formula  system  theory  remark  result
hydroxylated m-HfO2(-111) with 2.3 terminal and 2.3 bridging OH groups per nm²  band of the bend of OH bonded to two Hf (the highest in wavenumber of 3 such; one mode per cell) at the reacting site after the step O-H* + MoO2Cl2 → O-MoO2Cl* + HCl, cell covering 1.3 square nanometres  DFT-PBEsol  not checked against measurements; the product may have lower forms  IR intensity per cell with the field normal to the surface 0.5 km/mol
unpassivated Si(100) reconstructed into asymmetric dimers with p(2×2) periodicity  band of the Hf-Cl stretch of Cl bonded to Hf (mixed with the motion of the slab's own bonds; the lower in wavenumber of 2 such; one mode per cell) at the reacting site after the step HfCl4 → HfCl3* + Cl*, cell covering 1.2 square nanometres  DFT-PBEsol  not checked against measurements; the product may have lower forms; less sure, as it couples to atoms that were held  IR intensity per cell with the field normal to the surface 0.3 km/mol
α-cristobalite SiO2(101) with a single-silanol density of 4.9 nm⁻²  band of the antisymmetric deformation of CH3 bonded to C (mixed with the scissor of CH2 bonded to two C; 2 modes per cell) at the reacting site after the step O-H* + Si(nPr)Cl3 → O-Si(nPr)Cl2* + HCl, cell covering 1.6 square nanometres  r²SCAN+rVV10  not checked against measurements; the product may have lower forms  IR intensity per cell with the field normal to the surface 6.3 km/mol
β-Si3N4(0001) with 6.0 NH2 and 6.0 NH per nm²  band of the N-H stretch of hydrogen-bonded NH bonded to two Si (2 modes per cell) at the reacting site after the step N-H* + SiMe2(NMe2)2 → N-SiMe2(NMe2)* + HNMe2, 1.5 nm² cell  DFT-PBEsol  not checked against measurements; the product may have lower forms  IR intensity per cell with the field normal to the surface 79 km/mol
otherwise H-covered Ge(001)-2×1, with its top layer of Si  band of the wag of SiH2 bonded to two Ge (mixed with the bend of SiH bonded to Cl and two Ge; one mode per cell) at the reacting site before the step Cl* + H* → HCl(g) (with both atoms from the first of two neighbouring top atoms that aren't dimerised (SiH-Cl and SiH-H); each site atom also has an outer H), cell covering 2.6 square nanometres  DFT-PBEsol  not checked against measurements  IR intensity per cell with the field normal to the surface 0.0 km/mol
bare copper (111) substrate  band of the in-plane vibration of H bonded to three Cu (the lower in wavenumber of 2 such; one mode per cell) at the reacting site after the step aniline → NHPh* + H* (aniline dissociates at a bond to H), cell covering 0.9 square nanometres  DFT-PBEsol  not checked against measurements; the product may have lower forms  IR intensity per cell with the field normal to the surface 0.1 km/mol
hydroxylated (0001) surface of α-Al2O3 at a bridging OH coverage of 15.3 nm⁻²  band of the bend of OH bonded to two Al (mixed with the bend of OH bonded to two Al and Hf; the higher in wavenumber of 2 such; 5 modes per cell) at the reacting site after the step O-H* + HfI4 → O-HfI3* + HI, cell covering 1.4 square nanometres  rev-vdW-DF2  not checked against measurements; the product may have lower forms  IR intensity per cell with the field normal to the surface 30 km/mol
ZnO(0001) (wurtzite, hydroxylated, bridging OH 5.6/nm²)  band of the bend of OH bonded to three Zn (the lower in wavenumber of 2 such; one mode per cell) at the reacting site before the step O-H* + MoO2Cl2 → O-MoO2Cl* + HCl, cell covering 1.1 square nanometres  DFT-PBEsol  not checked against measurements; the slab has an unscreened polarization field; less sure, as it couples to atoms that were held; rough, from few k-points  per-cell infrared absorption intensity summed over x and y in the surface plane 400 km/mol
OH-terminated monoclinic ZrO2(-111) (4.5 bridging OH nm⁻²)  band of the rock of CH3 bonded to Si (the highest in wavenumber of 3 such; 3 modes per cell) at the reacting site after the step O-H* + SiMe3(NMe2) → O-SiMe3* + HNMe2, cell covering 1.3 square nanometres  DFT-PBEsol  not checked against measurements; the product may have lower forms; rough, from few k-points  per-cell infrared absorption intensity summed over x and y in the surface plane 360 km/mol
fluorinated anatase TiO2(001), with 4.7 terminal F per nm²  band of the Ti-F stretch of F bonded to Ti (6 modes per cell), cell covering 1.3 square nanometres  rev-vdW-DF2  not checked against measurements; the real surface's full reconstruction is left out  IR intensity per cell with the field normal to the surface 190 km/mol
clean GaN(10-10)  band of the bend of OH bonded to Ga (one mode per cell) at the reacting site after the step H2O(g) → OH* + H* (at two bonded surface atoms (bare Ga and bare N)), cell covering 1.3 square nanometres  DFT-PBEsol  not checked against measurements; the product may have lower forms; rough, from few k-points  per-cell infrared absorption intensity summed over x and y in the surface plane 150 km/mol
clean AlAs(110)  band of the bend of AsH bonded to three Al (the lower in wavenumber of 2 such; one mode per cell) at the reacting site after the step AsH2C(CH3)3(g) → AsHC(CH3)3* + H* (at two bonded surface atoms (bare Al and bare As)), cell covering 1.4 square nanometres  rev-vdW-DF2  not checked against measurements; the product may have lower forms  IR intensity per cell with the field normal to the surface 0.0 km/mol
AlN(0001) with 0.75 ML OH and 0.25 ML H2O on the top-layer Al atoms  band of the O-H stretch of hydrogen-bonded OH2 bonded to Al (the 6th highest in wavenumber of 6 such; one mode per cell), cell covering 1.0 square nanometres  DFT-PBEsol  not checked against measurements; the slab has an unscreened polarization field; rough, from few k-points  per-cell infrared absorption intensity summed over x and y in the surface plane 3000 km/mol
bare ruthenium (0001) substrate  band of the symmetric Mo-O stretch of O bonded to Mo and Ru (one mode per cell) at the reacting site after the step MoO2Cl2 → MoO2Cl* + Cl*, cell covering 1.0 square nanometres  r²SCAN+rVV10  not checked against measurements; the product may have lower forms  IR intensity per cell with the field normal to the surface 1.3 km/mol
hydroxylated (111) surface of bixbyite In2O3 with a bridging OH density of 3.4 nm⁻²  band of the umbrella of CH3 bonded to Si (3 modes per cell) at the reacting site after the step O-H* + SiMe3(NMe2) → O-SiMe3* + HNMe2, cell covering 1.8 square nanometres  r²SCAN+rVV10  not checked against measurements; noisy force constants; the product may have lower forms  IR intensity per cell with the field normal to the surface 18 km/mol
bare cobalt (0001) substrate  band of the Co-S stretch of S bonded to C and three Co (mixed with the motion of the slab's own bonds; one mode per cell) at the reacting site after the step EtSH → SEt* + H* (EtSH dissociates at a bond to H), cell covering 0.8 square nanometres  rev-vdW-DF2  not checked against measurements; the product may have lower forms  IR intensity per cell with the field normal to the surface 0.0 km/mol
clean Si0.5Ge0.5(001)-2×1  band of the symmetric Ge-H stretch of GeH3 bonded to Si (one mode per cell) at the reacting site after the step GeH4(g) → GeH3* + H* (at the two atoms of one dimer (bare Si and bare Si)), cell covering 2.5 square nanometres  DFT-PBEsol  not checked against measurements; the product may have lower forms  IR intensity per cell with the field normal to the surface 24 km/mol
otherwise H-covered 4H-SiC(000-1) with bilayer steps  band of the Si-H stretch of SiH3 bonded to Si (the higher in wavenumber of 2 such; one mode per cell) at the reacting site after the step SiH4(g) → SiH3* + H* (at an atom of a step's edge and the lower terrace's nearest (bare Si and bare C); with very narrow terraces), cell covering 2.6 square nanometres  DFT-PBEsol  not checked against measurements; the product may have lower forms; rough, from few k-points  per-cell infrared absorption intensity summed over x and y in the surface plane 180 km/mol